DFT results

slab of Si₀.₅Ge₀.₅(100)-(2×1) with each dimer atom capped by a single H and HCl subsequently added at an areal density of 0.8 nm⁻², recoil ejection of SiH2 from the surface, SiH₂ recoiling as a unit along the outward normal, bound to the surface by 2 Si–Si bonds, its Si initially 1.84 Å below the uppermost atom, 1.22 nm² supercell at 0 K / RPBE on r²SCAN geometries (remark: not checked against measurements) / frozen-atom removal energy (to take neutral SiH2 far away with every atom frozen) 4.41 eV
Si(100)-(2×1), with one F on each dimer atom, recoil ejection of F from the surface, kick along the outward normal to the F atom, which has 1 F-Si bond to the surface and is outermost, 1.18 nm² cell at 0 K / HSE06 on r²SCAN geometries (remark: the same calculation in r2SCAN missed its lab check on differences between elements' cohesive energies) / frozen-atom removal energy (to take neutral F far away with every atom frozen) 5.61 eV